Calculated properties

According to GGA-PBEsol, Ga substituting for Cd (site 4 of 4) in MgCd2S3 in Cm (1 in 12) has a computed widest gap near the Fermi level of 1.539 eV and a computed gap between filled and empty levels of 0.000 eV.
At the GGA-PBEsol level, silver-site indium (In(Ag)) (13-fold site) in Pd₂Ag₇ in P6̄2m, No. 189 (1 in 21) (remark: doubtful) shows a substitution energy of -0.81 eV.
At the r²SCAN level, selenium-site phosphorus (P(Se)) (site 3 of 5) in Ti₃Se₅ in P1̄, No. 2 (1 in 20) shows a lattice constant a of 6.227 Å, a lattice constant b of 7.012 Å, a lattice constant c of 8.666 Å, a mean distance from the doped site to its 4 nearest neighbours of 2.470 Å and a change in volume per atom of -0.501 %.
At the HISS level, a (11-20) film of AgInSe2 (about 9 Å thick (on the ordered crystal's own axes), with S for the outermost Se) shows a computed smallest direct gap of 1.787 eV.
According to GGA-PBEsol, Pt₂NiCu₃ in C2/m, No. 12 has a volume of 12.5 Å³/atom.
At the r²SCAN level, sulfur-site phosphorus (P(S)) (site 1 of 2) in a sheet of Pt₃TeS₄Se (1 in 16) shows a lattice constant a of 6.309 Å, a height between the outermost atoms of 2.827 Å, a mean distance from the doped site to its 3 nearest neighbours of 2.353 Å and a change in area per atom of 0.436 %.
At the r²SCAN level, Nb substituting for Sb (site 1 of 2) in Y8Sb3Te4 in C2/m (1 in 6) (remark: doubtful: the average over energy may be far from the value at the Fermi level itself, and can even change the other way) shows a density of states within about 0.4 eV of the Fermi level of 0.501 states/eV per atom.
According to HSE, the CsHgBrI₂ (110) surface in P2₁/m, No. 11 (10.2 Å film) has an electron affinity of 3.44 eV.
According to GGA-PBEsol, germanium-site phosphorus (P(Ge)) (site 4 of 5) in ordered Ge₂.₅Si₁.₅C₃ in Cm, No. 8 (1 in 15) has a lattice constant a of 5.510 Å, a lattice constant b of 3.181 Å, a lattice constant c of 19.95 Å, a mean distance from the doped site to its 3 nearest neighbours of 1.870 Å and a change in volume per atom of -1.164 %.
According to r2SCAN-L, a neutral sulfur vacancy (V(S)) (next to 1 Mo and 2 W) in W₂TiMoS₈ in Pmm2, No. 25 (24-atom cell, from the pure elements) (remark: doubtful: it includes the strain energy of another functional's geometry) has a formation energy of 3.26 eV.
According to r2SCAN+D3(BJ), a neutral scandium vacancy (V(Sc)) in ScTaO₄ in P2/m, No. 10 (24-atom cell) has a mean outward shift of the defect site's first shell of neighbours of 0.236 Å and a largest shift of a host atom of 0.295 Å.
According to r2SCAN+D3(BJ), the (001) surface of Mg2GaAl2 in P2/m (13.8 Å film) has a density of states within about 0.2 eV of the Fermi level of 0.492 states/eV per atom.
According to GGA-PBEsol, the Ta₅Pd (010) surface in Cmmm, No. 65 (6.7 Å film) (remark: doubtful) has a density of states within about 0.2 eV of the Fermi level of 1.278 states/eV per atom.
According to HSE, monoclinic BaIrO₃ in C2/m, No. 12 has a largest spin moment on one atom of 0.680 μB.
According to N12, the Sc₃GeN (101) surface in P4/mbm, No. 127 (7.1 Å film) has a density of states within about 0.2 eV of the Fermi level of 0.861 states/eV per atom.
According to HSE03, the PdNi₂B (010) surface in Cmcm, No. 63 (8.3 Å film) has a work function of 4.67 eV.